Computed values

We ran r²SCAN+rVV10 on the reaction F(g) → F(surface) on bare Nb(110) following fluorine adsorption, 9.8 × 10¹⁴ cm⁻² F added (0.92 nm² surface cell) (remark: this method missed its lab check) and found that its ΔEr averaged over coverage from 0 to this value is -6.00 eV.

We ran rev-vdW-DF2//r²SCAN+rVV10 on the reaction H2O(g) → O(surface) + H2(g) on bare Pd(111) following oxygen adsorption, 15.3 × 10¹⁴ cm⁻² O added (0.79 nm² surface cell) (remark: r2SCAN+rVV10 missed its lab check; a rebuilt layer, which a real surface needn't reach; its electronic state is in doubt; r2SCAN+rVV10's magnetism here may be an artefact) and found that its ΔEr averaged over coverage from 0 to this value is 1.59 eV.

When the reaction Br(surface) + HF(g) → F(surface) + HBr(g) on Br-terminated Si(100)-(2×1), one Br per dimer atom, after substituting F for 6.8 Br per nm² (1.18 nm² surface cell) is calculated with rev-vdW-DF2//r²SCAN+rVV10 (remark: r2SCAN+rVV10 missed its lab check on metals), the ΔEr averaged over coverage from 0 to this value is -0.09 eV and the mean ΔE_rxn from 5.1 nm⁻² up to this coverage is -0.06 eV.

When the reaction O(surface) + 1/2 S2(g) → S(surface) + 1/2 O2(g) on initially bare α-quartz SiO2(0001), closed by siloxane bridges, after replacing 2.8 O per nm² by S (1.44 nm² surface cell) is calculated with rev-vdW-DF2//r²SCAN+rVV10 (remark: not checked against measurements), the ΔEr averaged over coverage from 0 to this value is 2.93 eV.

When the reaction H(surface) + HF(g) → F(surface) + H2(g) on Ge(111) with one H on every top Ge atom after H→F exchange of 0.8 per nm² (1.25 nm² surface cell) is calculated with RPBE//r²SCAN+rVV10 (remark: r2SCAN+rVV10 missed its lab check on metals), the ΔEr averaged over coverage from 0 to this value is -0.34 eV.

We ran HSE06//r²SCAN+rVV10 on the reaction 1/2 H2(g) → H(surface) on GaN(10-10) slab, initially bare, with H surface coverage of 18.3 atoms per square nanometre (0.99 nm² surface cell) (remark: not checked against measurements; a rebuilt layer, which a real surface needn't reach) and found that its ΔEr averaged over coverage from 0 to this value is -0.57 eV and its mean ΔE_rxn from 12.2 nm⁻² up to this coverage is 0.17 eV.

When the reaction OH(surface) + HF(g) → F(surface) + H2O(g) on reconstructed SrO-terminated tetragonal SrTiO3(001) after hydroxylation, with bridging OH on two Sr and lattice OH, in which 0.8 OH per nm² have been replaced by F (1.21 nm² surface cell) is calculated with rev-vdW-DF2//r²SCAN+rVV10 (remark: not checked against measurements), the ΔEr averaged over coverage from 0 to this value is -0.75 eV.

When the reaction H2S(g) → S(surface) + H2(g) on bare Rh(100) following sulfur adsorption, 7.0 × 10¹⁴ cm⁻² S added (1.15 nm² surface cell) is calculated with RPBE//r²SCAN+rVV10 (remark: r2SCAN+rVV10 missed its lab check; its electronic state is in doubt; r2SCAN+rVV10's magnetism here may be an artefact), the ΔEr averaged over coverage from 0 to this value is -2.15 eV.